Calculated properties

gaseous MoCl3(PMe3), name: trichloro(trimethylphosphine)molybdenum
functional: ωB97X-D3(BJ)
remark: a ground state's spin is unsure
spin population on PMe₃ (Hirshfeld): 0.11

gaseous PdCl2(PMe3)⁻, doublet, anion of: dichloro(trimethylphosphine)palladium
functional: ωB97X-D3(BJ)
spin population on PMe₃ (Hirshfeld): 0.15